Calculated properties

Calculations on molybdenum interstitial in amorphous Y2O3 (net charge +2, mean of per-cell minimum-energy sites) with r2SCAN (remark: a learned potential made the glass; an electronic state is unsure) yield a Bader charge on the Mo atom of 1.32 e and a total magnetic moment of 2 Bohr magnetons.

With LAK + Landauer transport, we obtain for O at the Σ17 (530)[001] symmetric tilt grain boundary in bcc W (interstitial, 1.14 solute atoms per nm²) (remark: the same calculation in r2SCAN missed its lab check on pure metals' clean boundaries; the solute changed the boundary's structure; may not be converged) an additional specific resistance due to the solute of -0.080 fΩ m², an areal resistance of 1.69 fΩ m², a mean electron reflectivity of 55.4 % and a Landauer–Büttiker conductance per unit area of 0.3275 ×10¹⁵ S/m².

Calculations on gaseous WO2H(OiPr) (name: hydrido(isopropoxo)dioxotungsten) with binary-encounter-Bethe (BEB) theory on G0W0 levels//ωB97X-D3(BJ) (remark: not checked against measurements) yield a total electron ionization cross section at 100 eV of 17.5 Å², a total electron ionization cross section at 200 eV of 14.5 Å², a total electron ionization cross section at 500 eV of 8.81 Å² and a total electron ionization cross section at 1000 eV of 5.41 Å².

With LDA, we obtain for polar orthorhombic (Pca21) ZrO2 with Ga on 12.5% of the cation sites and compensating vacancies on 3.12% of the O sites (film constrained in plane to the (111) net of the polar phase, biaxially strained by 0%, own lowest-energy orientation, alloy modeled by one Zr28Ga4O62 SQS) (remark: not checked against measurements; the polar phase is strongly distorted; the best-oriented polar phase is strongly distorted) a ΔE relative to the polar Pca2_1 film of -1.4 meV per formula unit.

With DD-RSH-CAM, we obtain for P(Ta) in ferroelectric LiTaO3 in R3c, rhombohedral a closest phosphorus–oxygen distance, charge state +4 of 1.51 Å, a phosphorus displacement from the lattice site in the +4 charge state of 0.71 Å, a closest phosphorus–oxygen distance, charge state +2 of 1.51 Å, a phosphorus displacement from the lattice site in the +2 charge state of 0.74 Å, a closest phosphorus–oxygen distance, charge state 0 of 1.51 Å and a phosphorus displacement from the lattice site in the 0 charge state of 0.58 Å.

With r2SCAN + Landauer transport, we obtain for C at the Σ9 (114)[1-10] symmetric tilt grain boundary in fcc Ir (interstitial, 3.19 solute atoms per nm²) (remark: this method missed its lab check on pure metals' clean boundaries; a lower structure may exist; may not be converged) an additional specific resistance due to the solute of 0.077 fΩ m², an areal resistance of 0.627 fΩ m², a mean electron reflectivity of 56.3 % and a Landauer–Büttiker conductance per unit area of 0.8970 ×10¹⁵ S/m².

Calculations on Er(Mo) in 3R-MoS2 in R3m, rhombohedral (under the most favourable growth conditions for the dopant, Δμ_Er = -5.88 eV and Δμ_Mo = -2.91 eV relative to the elemental phases) with r2SCAN+rVV10 with HSE06 band edges + a hydrogenic model with r2SCAN's band mass (remark: the guest's 4f shell is frozen; not checked against measurements) yield a formation energy at the VBM for charge state 0 of 3.83 eV.

With r2SCAN+rVV10, we obtain for an unsupported 6-cation-layer HfO2 (101) slab cleaved from the tetragonal P42/nmc phase (indexed with a = 3.6 Å, b = 3.6 Å, c = 5.2 Å, clean slab, 1 Hf replaced by Ba in the middle layers, with 1 O vacancy, per 45 Å² cell) (remark: not checked against measurements; includes the doped film's leaving its phase) a Ba incorporation energy per Ba (rock-salt BaO in, monoclinic HfO2 out) of 0.111 eV per Ba and a magnitude of the dopant-induced change in the vacuum potential step across the slab of 0.48 eV.